First-principles data

At the DFT (PBEsol) level, Ru (Fm-3m) (in tension along [210], other stresses relaxed) (remark: past the first instability in r2SCAN) shows a true tensile stress (at 7.5% tensile strain) of 28.1 GPa, a true tensile stress (at 10% tensile strain) of 34.6 GPa, a true tensile stress (at 12.5% tensile strain) of 39.4 GPa, a true tensile stress (at 15% tensile strain) of 42.4 GPa, a true tensile stress (at 16% tensile strain) of 42.6 GPa and a true tensile stress (at 17.5% tensile strain) of 42.1 GPa.
According to PBEsol on r2SCAN geometries, a vanadium substitutional on Si in WSi₂ (#139) (chemical-potential range limited by precipitation of the pure elements or by vacancies forming spontaneously, without other compounds as competing phases) (remark: not checked against measurements; may not be converged with the cell's size) has a solution energy (W-rich, V from bulk V) of 1.42 eV and a solution energy (Si-rich, V from bulk V) of 2.09 eV.
According to r2SCAN+rVV10//rev-vdW-DF2, the reaction Co(tmeda)Cl2* → Co(CH3N(CH3)CH2CHN(CH3)CH3)Cl2* + H* on Si-terminated CoSi2(111) precovered with 8.1 H per nm² (1.49 nm² cell, tmeda: tetramethylethylenediamine) (remark: the same calculation in rev-vdW-DF2 missed its lab check on clean surfaces' barriers; the layer has a lower arrangement that the search missed; the barrier may be too low, as DFT didn't follow the whole path) has an energy of the transition state relative to the gas-phase reactant of -0.10 eV.
At the PBEsol on r2SCAN geometries level, interstitially incorporated P in amorphous Ta₂N (atom relaxed after insertion at the largest voids, unweighted mean over sites) (remark: the same calculation in r2SCAN missed its lab check; a learned potential made the glass; the glass settled further at some sites; other atoms move most in some hops; an estimate, as the glass settled further at some sites; single hops understate the barrier to diffusion) shows a solution energy at the easiest hop's saddle (against bulk P) of -0.01 eV.
At the ωB97M-V//r2SCAN+rVV10 level, the reaction Y(acac)* + F* + Hacac(g) → Y(acac)2* + HF(g) at the added Y atom (originally bonded to 6 F) on YF₃(010) with one added YF₃ unit (cell area 1.66 nm²) (remark: not checked against measurements) shows a reaction energy of the ligand's uptake of -0.12 eV.
At the r2SCAN+rVV10 level, a bilayer of GaSe-type Ga2SeTe (Se-Ga-Ga-Te from the bottom) on SnSe2 with its upper layer shifted 7/12 of the cell's long diagonal from AbC CaaC stacking (labels start at the bottom plane, anions in upper case, common lattice imposed by strain, AbC AbbA falls at 1/3) (remark: not checked against measurements) shows an energy relative to AbC AbbA stacking of 13.30 meV per unit cell, an interlayer spacing between the facing atomic planes of 3.273 Å and an electrostatic potential step (vacuum above minus below) of 421.1 mV.
At the r2SCAN+rVV10 level, Pca2₁ HfO₂ with 12.5% Ti on the cation sites (on a (111) polar-phase template at 0% epitaxial strain, in its own energetically favored orientation, one Hf₂₈Ti₄O₆₄ quasirandom configuration) (remark: not checked against measurements) shows an energy relative to the polar Pca21 film of 0.0 meV per formula unit.
According to ωB97M-V//ωB97X-D3(BJ), the homogeneous gas-phase protolytic reaction between IrF₆ and CH₃SH producing Ir(CH₃S)F₅ and HF (remark: this method missed its lab check on activation energies; one step's saddle wasn't found in DFT; strong spin-orbit coupling is left out) has a transition-state enthalpy at 298 K (relative to the separated reactants, quartet path, step 2 of 2) of 3.1 kJ/mol.
At the harmonic transition-state theory on optB88-vdW//rev-vdW-DF2 level, the reaction IrCp(CO)2* + O* → IrCp(CO)* + CO2* on Ir(111) precovered with 5.0 O per nm² (A = 1.61 nm²) (remark: the same calculation in rev-vdW-DF2 missed its lab check on clean surfaces' barriers; an adsorbate's ring lies on the surface, and has nearly left its metal; may be too fast, as any rise to the separated fragments isn't counted) shows a log10 of the forward rate constant in s⁻¹ (200 °C, per site at unit coverages) of -3.2, a log10 of the forward rate constant in s⁻¹ (300 °C, per site at unit coverages) of -0.3 and a log10 of the forward rate constant in s⁻¹ (400 °C, per site at unit coverages) of 1.8.
According to r2SCAN+rVV10, the reaction Ge-Se + HF → Ge-F + H-Se of one molecule with one Ge-Se bond in non-crystalline GeSe₂ (attack at the Ge of one GeSe4 unit, 2.41 Å bond taken as typical, leaving Se shared by 2 Ge with a bridging angle of 103°) (remark: not checked against measurements; a learned potential made the glass; includes a lasting rearrangement of the glass) has an energy of the molecule beside the bond before it reacts (relative to the free gas and the empty glass) of -0.30 eV.
According to r2SCAN molecular dynamics, a primary knock-on tungsten atom in WSe₂ (2H structure, 6-fold Se coordination, 150 atoms per simulation cell, 0 K, r2SCAN+rVV10 lattice, initial velocity ≈3° from [0001] and 48° from one of the atom's outgoing bond vectors, along a line missing the Se 4.9 Å ahead by 0.2 Å, single 17.2 eV recoil event) has a time of the highest potential energy of 189.3 fs, a distance of the struck atom from its site (at the highest potential energy) of 2.95 Å, a closest Se-Se approach in the cell of 2.60 Å, a closest Se-W approach in the cell of 2.13 Å and a closest W-W approach in the cell of 2.95 Å.
According to r2SCAN on HSE06 geometries, As on Si's site next to Sn on Si's site in alpha-quartz SiO2 (P3221) (charge 0, spin 1/2, about C1 symmetry, nucleus: Si with 4 O at 1.60 to 1.63 Å, 3.18 Å from the atom with the most spin) (remark: this charge is never the stable one) has a net spin on the atom (in its Voronoi cell) of 0.008 electrons.
According to ωB97X-D3(BJ), the reactant complex of the gas-phase ligand exchange WOF4 + SiH2I2 → WOF3I + SiH2FI (singlet) has an entropy at 298 K and 1 bar relative to the separated reactants of -154.1 J/(mol K) and a total Hirshfeld charge on the first reactant's atoms of -0.16 e.
At the PBEsol on HSE06 geometries level, the complex formed by a N substitutional on O and an Al substitutional on Hf in o-HfO₂ (#29) (charge +3, spin 1/2, on the O site with 3 Hf at a mean 2.10 Å, about C1 symmetry, nucleus: Hf with 7 O at 2.09 to 2.25 Å, 3.17 Å from the atom with the most spin) (remark: the electron may be partly the host's own) shows a net spin on the atom (in its Voronoi cell) of 0.006 electrons.
According to RPBE, Ti_Co at the Si-terminated CoSi₂(111)/Si-terminated 3C-SiC(111) coincidence interface (solute coverage 1 atom per 1.10 nm², 9:13 coincidence cell, 13.9° rotation, SiC strained 1.5% and 1.5%) (remark: not checked against measurements; an idealized interface, with no sites tried inside the SiC; may depend strongly on the coverage; the solute relaxes over 1 Å off that site) has a segregation energy from its most stable form, off the lattice sites beside an empty Co site, in bulk CoSi2 (negative if bound) (most stable site) of -0.59 eV.
According to r2SCAN meta-GGA, a near-interface V_O–F defect in the a-Al₂O₃/β-Ga₂O₃(-201) stack (3.3 Å inside β-phase Ga₂O₃ from interface #1) (remark: one site in one model; not checked against measurements) has a binding energy (positive if bound) relative to interstitial F 4.5 Å into the β-Ga2O3 (Fermi level at the VBM of β-Ga2O3) of 4.71 eV, a binding energy (positive if bound) relative to interstitial F 4.5 Å into the β-Ga2O3 (Fermi level at mid-gap of β-Ga2O3) of 4.71 eV and a binding energy (positive if bound) relative to interstitial F 4.5 Å into the β-Ga2O3 (Fermi level at the CBM of β-Ga2O3) of 2.92 eV.
At the r2SCAN+rVV10 level, a free-standing (101) film of 8 cation layers cut from polar orthorhombic (Pca21) ZrO2 (polar axis c, at -1.5% biaxial strain, bare) (remark: not checked against measurements) shows an in-plane stress along the cell's 4.99 Å edge (of the equally strained bulk crystal, positive if tensile) of -6.26 GPa, an in-plane stress perpendicular to the cell's 4.99 Å edge (of the equally strained bulk crystal, positive if tensile) of -5.62 GPa and an in-plane shear stress magnitude along the cell's 4.99 Å edge (of the equally strained bulk crystal) of 0.06 GPa.
According to transition-state theory with Eckart tunneling on PBE0-D3(BJ)//ωB97X-D3(BJ), the ligand-exchange pathway from BBr₃ + AlI₃ to BBr₂I + AlBrI₂ in the gas phase (remark: not checked against measurements; overstated, as the saddle lies below the reactants) has a log10 of the rate constant in cm³ molecule⁻¹ s⁻¹ (100 °C, high-pressure limit) of -12.4, a log10 of the rate constant in cm³ molecule⁻¹ s⁻¹ (200 °C, high-pressure limit) of -13.1, a log10 of the rate constant in cm³ molecule⁻¹ s⁻¹ (300 °C, high-pressure limit) of -13.6 and a log10 of the rate constant in cm³ molecule⁻¹ s⁻¹ (400 °C, high-pressure limit) of -13.9.
According to rev-vdW-DF2, the band of the bend of OH bonded to Hf and In (the higher in wavenumber of 2 such; one mode per cell) at the reacting site before the step O-H* + O-HfCl3* → (O)2HfCl2* + HCl (earlier: HfCl4 binds at O-H and loses Cl as HCl) on amorphous InGaZnO₄ surface with 6.9 OH groups per nm² (simulation cell of 1.2 nm²) (remark: not checked against measurements; one small patch, and a learned potential made the glass) has an infrared intensity (per cell, field normal to the surface) of 16 km/mol.
At the r2SCAN+rVV10 level, O-deficient t-Hf₀.₅Zr₀.₅O₂ (P42/nmc) with 3.12% of O sites vacant and uncompensated (on a (001) polar-phase template at -2% epitaxial strain, in its own energetically favored orientation, one Hf₁₆Zr₁₆O₆₂ quasirandom configuration) shows a mean Bader charge of Hf of 2.73 e, a mean Bader charge of Zr of 2.55 e and a mean Bader charge of O of -1.36 e.
According to rev-vdW-DF2, chlorine transfer to the surface (SiH₂Cl₂* → SiH₂Cl* + Cl*) on Si-terminated Mo₃Si(110) with an initial Si adatom density of 8.9 nm⁻² (A = 1.35 nm²) (remark: this method missed its lab check on clean surfaces' barriers; it binds differently on the clean surface) has an energy of the transition state less that on the clean surface, both relative to the gas of 1.43 eV.
According to DFT (PBEsol), the band of the bend of NH bonded to two Si (mixed with the antisymmetric Si-N stretch of NH bonded to two Si; the higher in wavenumber of 2 such; one mode per cell) at the reacting site before the step N-H* + Hf(NMe2)4 → N-Hf(NMe2)3* + HNMe2 on amorphous Si₃N₄ with 4.3 NH₂/nm² and 4.3 NH/nm² (simulation cell of 1.2 nm²) (remark: not checked against measurements; one small patch, and a learned potential made the glass; rough, from few k-points) has an infrared intensity (per cell, summed over both in-plane directions) of 720 km/mol.
At the RPBE//r2SCAN+rVV10 level, the etch step (*Ge)GeF3 + H2O(g) → *GeH + GeF3(OH)(g) (H2O breaking the last Ge-Ge back bond; once the site has reacted with 2 HF) on slab of Ge(111) whose top-layer atoms are each capped with one H (in-plane cell area of 1.25 nm²) (remark: not checked against measurements) shows an adsorption energy before reaction (negative if bound) of -0.02 eV.
According to HSE06 hybrid DFT, Hf₀.₅Zr₀.₅O₂:(Mg,Nb) in the polar Pca2₁ phase, on 6.25% and 12.5% of cation sites respectively (unstressed, disorder represented by a single Hf₁₃Zr₁₃Nb₄Mg₂O₆₄ quasirandom cell) has a mean static permittivity (at fixed strain) of 25.2, a static permittivity along the long axis a (at fixed strain) of 21.5, a static permittivity along b (at fixed strain) of 27.1 and a static permittivity along the polar axis c (at fixed strain) of 27.2.